Simulation summary

PET-OMAD-S (machine-learned potential) gives Rb2NaCaF6 (Fm-3m) (at 9 gigapascals) a lowest q = 0 optical phonon frequency ν_opt (minus sign if imaginary) of -95.06 cm-1.
LDA+SOC predicts that Mg2Hg2SSe3 (P3m1) has a lowest q = 0 optical phonon frequency ν_opt (minus sign if imaginary) of 21.10 cm-1.
PET-OMAD-S (machine-learned potential) gives NaPt2Se3 (R-3m) a lowest q = 0 optical phonon frequency ν_opt (minus sign if imaginary) of 61.06 cm-1.
HSE06 hybrid DFT predicts that TaCoAl5 (P4/mmm) has a lowest q = 0 optical phonon frequency ν_opt (minus sign if imaginary) of 141.6 cm-1.
r2SCAN meta-GGA predicts that Ba2OPo (P4/nmm) has a lowest q = 0 optical phonon frequency ν_opt (minus sign if imaginary) of 31.50 cm-1, an ε∞ (isotropic average) of 5.311, a zero-frequency electronic refractive index (directional average) of 2.304 and a birefringence Δn (ne − no) of -0.102.
SevenNet-0 (machine-learned potential) gives RbAgSi2 (P4/mmm) (remark: doubtful: it relaxed to a cell whose proportions differ from the given one's by over 8%) a lowest q = 0 optical phonon frequency ν_opt (minus sign if imaginary) of -39.50 cm-1.
DFT (PBEsol) gives PtZnC4N4 (P4_2/mcm) a lowest q = 0 optical phonon frequency ν_opt (minus sign if imaginary) of 38.36 cm-1.
HSE06 hybrid DFT gives TiAs (P-6m2) a lowest q = 0 optical phonon frequency ν_opt (minus sign if imaginary) of 254.2 cm-1.
r2SCAN meta-GGA gives CsK2TlCl4 (P2/m) ((001)-plane biaxial strain: +2.4%, cell clamped out of plane) a lowest q = 0 optical phonon frequency ν_opt (minus sign if imaginary) of 25.33 cm-1, an ε∞ (isotropic average) of 2.565 and a zero-frequency electronic refractive index (directional average) of 1.602.
PET-MAD-S 1.6 (machine-learned potential) predicts that K3F2Cl (P-3m1) has a lowest q = 0 optical phonon frequency ν_opt (minus sign if imaginary) of 87.85 cm-1.
r2SCAN meta-GGA predicts that In2Al3N4Sb (R3m) has a lowest q = 0 optical phonon frequency ν_opt (minus sign if imaginary) of 14.14 cm-1.
DFT-LDA gives hcp Ag (P6_3/mmc) (ε_biax = +2% in the (11-20) plane) a lowest q = 0 optical phonon frequency ν_opt (minus sign if imaginary) of 59.95 cm-1.
DFT (PBEsol) predicts that CaSnSe2 (R-3m) has a lowest q = 0 optical phonon frequency ν_opt (minus sign if imaginary) of 66.75 cm-1.
PET-OMat-S (machine-learned potential) predicts that La3Y3InGa2Ge3 (C2) ((001)-plane biaxial strain: +3%, cell clamped out of plane) has a lowest q = 0 optical phonon frequency ν_opt (minus sign if imaginary) of 63.65 cm-1.
DFT (PBEsol) gives PbSi3 (C2/m) a lowest q = 0 optical phonon frequency ν_opt (minus sign if imaginary) of 25.42 cm-1.
HSE06 hybrid DFT gives Ta5Fe (P4/mmm) ((100)-plane biaxial strain: +2.4%, cell clamped out of plane) a lowest q = 0 optical phonon frequency ν_opt (minus sign if imaginary) of -65.38 cm-1.